{"compound": "CoIrSi4", "space_group": "P4/mmm", "method": "PET-OMat-S (machine-learned potential)", "C44 [GPa]": 63.16, "Voigt-Reuss-Hill Poisson ratio ν_VRH": 0.362, "polycrystalline longitudinal sound velocity [km s⁻¹]": 5.769, "polycrystalline transverse sound velocity [km s⁻¹]": 2.684, "Debye temperature ΘD from the average sound velocity [K]": 371.5}
{"compound": "tetragonal Ru8W", "space_group": "I4/mmm, tetragonal", "method": "MACE-MPA-0 (machine-learned potential)", "C44 [GPa]": 236.2, "Voigt-Reuss-Hill Poisson ratio ν_VRH": 0.262, "polycrystalline longitudinal sound velocity [km s⁻¹]": 6.716, "polycrystalline transverse sound velocity [km s⁻¹]": 3.812, "Debye temperature ΘD from the average sound velocity [K]": 520.1}
{"compound": "tetragonal SnGe3Si6", "space_group": "I-4m2, tetragonal", "method": "GFN1-xTB (tight binding)", "C44 [GPa]": 39.04, "Voigt-Reuss-Hill Poisson ratio ν_VRH": 0.310, "theoretical Vickers hardness (Hv, empirical model) [GPa]": 5.084, "polycrystalline longitudinal sound velocity [km s⁻¹]": 5.854, "polycrystalline transverse sound velocity [km s⁻¹]": 3.072, "Debye temperature ΘD from the average sound velocity [K]": 357.1}
{"compound": "trigonal NbZrC2", "space_group": "P-3m1, trigonal", "method": "PET-OMat-S (machine-learned potential)", "C44 [GPa]": 182.4, "Voigt-Reuss-Hill Poisson ratio ν_VRH": 0.228, "polycrystalline longitudinal sound velocity [km s⁻¹]": 8.112, "polycrystalline transverse sound velocity [km s⁻¹]": 4.818, "Debye temperature ΘD from the average sound velocity [K]": 690.1}
{"compound": "tetragonal HgNiPt4", "space_group": "P4/mmm, tetragonal", "method": "MACE-MPA-0 (machine-learned potential)", "C44 [GPa]": 56.98, "Voigt-Reuss-Hill Poisson ratio ν_VRH": 0.387, "polycrystalline longitudinal sound velocity [km s⁻¹]": 3.844, "polycrystalline transverse sound velocity [km s⁻¹]": 1.650, "Debye temperature ΘD from the average sound velocity [K]": 221.5}
{"compound": "CsKCa2Sb2", "space_group": "P4mm", "method": "PET-OMat-S (machine-learned potential)", "C44 [GPa]": 4.73, "Voigt-Reuss-Hill Poisson ratio ν_VRH": 0.301, "polycrystalline longitudinal sound velocity [km s⁻¹]": 2.954, "polycrystalline transverse sound velocity [km s⁻¹]": 1.577, "Debye temperature ΘD from the average sound velocity [K]": 150.8}
{"compound": "FePt4Pd4", "space_group": "I4/mmm", "method": "EAM (force field)", "C44 [GPa]": 92.96, "Voigt-Reuss-Hill Poisson ratio ν_VRH": 0.376, "polycrystalline longitudinal sound velocity [km s⁻¹]": 4.635, "polycrystalline transverse sound velocity [km s⁻¹]": 2.064, "Debye temperature ΘD from the average sound velocity [K]": 285.1}
{"compound": "Sn4SSe2Te", "space_group": "P4/mmm", "method": "PBEsol", "C44 [GPa]": 15.22, "Voigt-Reuss-Hill Poisson ratio ν_VRH": 0.272, "polycrystalline longitudinal sound velocity [km s⁻¹]": 3.901, "polycrystalline transverse sound velocity [km s⁻¹]": 2.182, "Debye temperature ΘD from the average sound velocity [K]": 241.1}
{"compound": "Sc4Ag2HgAl", "space_group": "R-3m", "system": "on the lattice of Sc4Ag2ZnAl", "method": "PET-OMat-S (machine-learned potential)", "C44 [GPa]": 30.14, "Voigt-Reuss-Hill Poisson ratio ν_VRH": 0.334, "polycrystalline longitudinal sound velocity [km s⁻¹]": 4.586, "polycrystalline transverse sound velocity [km s⁻¹]": 2.292, "Debye temperature ΘD from the average sound velocity [K]": 282.4}
{"compound": "trigonal HgCd7Se7Te", "space_group": "P3m1, trigonal", "method": "Stillinger-Weber (force field)", "C44 [GPa]": 25.22, "Voigt-Reuss-Hill Poisson ratio ν_VRH": 0.274, "polycrystalline longitudinal sound velocity [km s⁻¹]": 3.789, "polycrystalline transverse sound velocity [km s⁻¹]": 2.114, "Debye temperature ΘD from the average sound velocity [K]": 229.5}
{"compound": "Zn2SeTe", "space_group": "R3m", "method": "PET-OMat-S (machine-learned potential)", "C44 [GPa]": 20.55, "Voigt-Reuss-Hill Poisson ratio ν_VRH": 0.289, "polycrystalline longitudinal sound velocity [km s⁻¹]": 3.872, "polycrystalline transverse sound velocity [km s⁻¹]": 2.108, "Debye temperature ΘD from the average sound velocity [K]": 234.6}
{"compound": "cubic PbFeRuZr", "space_group": "F-43m, cubic", "method": "r2SCAN", "C44 [GPa]": 93.09, "Voigt-Reuss-Hill Poisson ratio ν_VRH": 0.285, "polycrystalline longitudinal sound velocity [km s⁻¹]": 5.150, "polycrystalline transverse sound velocity [km s⁻¹]": 2.825, "Debye temperature ΘD from the average sound velocity [K]": 368.0}